Calculated properties

monoclinic HfO2 (P21/c), P_O, O site, CN = 3 (Hf), d_avg = 2.08 Å, M = 1 μB (q = +6), 0 μB (q = +5), metastable at q = +5 by DFT-r2SCAN (remark: it has rearranged away from the named sites; one charge is never the lowest (negative U); an unsure charge correction; one vibration describes it poorly; the host also self-traps holes; such barriers missed their lab check, and real ones can be far lower) => classical h⁺ capture barrier (CCD curve crossing, q_initial = +5) 0.41 eV